First-principles data

Q: What does r2SCAN meta-GGA give for Ca2Mg3Sn4 intermetallic [Cmce, no. 64]?
A: The real permittivity ε′ at 633 nm is -0.97 and the imaginary part of the dielectric constant at a wavelength of 633 nm is 9.9.

Q: What does r2SCAN meta-GGA give for rubidium potassium actinium fluoride (RbK2AcF6) [C2/m, no. 12]?
A: The first-neighbor distance r(Ac–F) is 2.41 Å, the first-neighbor distance r(K–F) is 2.60 Å and the first-neighbor distance r(Rb–F) is 2.73 Å.